Calculated properties

Formula; Space group; System; Functional; Average net Bader charge of 4 phosphorus atoms at a distance of 2.3 Å from the defect centre [e]; Average net Bader charge of 11 indium atoms at a distance of 4.1 Å from the defect centre [e]; Average net Bader charge of 4 phosphorus atoms at a distance of 4.9 Å from the defect centre [e]
cubic indium phosphide; F-43m; substitutional Tc impurity at the In site, net charge 0 e; r²SCAN; -0.68; 0.80; -0.82